Calculated properties

A two-dimensional crystal of AsO2 (arsenic dioxide) (Pnma) (1-layer) was studied in r²SCAN+D4, where its electron affinity equals 4.71 eV.